Simulation summary

[r2SCAN] Ca2Rh3Pd [R-3m]: frequency of the lowest Γ-point optical mode (negative values denote imaginary frequencies) = 88.84 cm-1
[PBEsol0] Cs2MoOF5 [I4mm], biaxially strained by -1.2% in the (001) plane: largest local magnetic moment (spin contribution) = 0.524 μB, strain energy per atom = 0.445 meV per atom, average in-plane stress (σxx + σyy)/2 (tensile > 0) = -0.289 GPa
[r2SCAN] Ti3ReCo2 [P4/mmm]: crystal density = 9.068 g/cm³, average distance from each atom to its closest neighbor = 2.597 Å, a-axis lattice constant = 3.043 Å, c-axis length = 8.853 Å, average Co-site bond length (14 nearest neighbors) = 2.769 Å
[PBEsol] Rh2Ni3 [Immm]: near-Fermi-level density of states (DOS, window half-width ≈ 0.2 eV) = 1.913 states/eV per atom, spin polarization near the Fermi level = -2.41 %, Hill-averaged shear modulus GH = 101.5 GPa, Hill-averaged Young's modulus = 263.8 GPa, largest local magnetic moment (spin contribution) = 0.409 μB, Poisson's ratio (Hill) = 0.300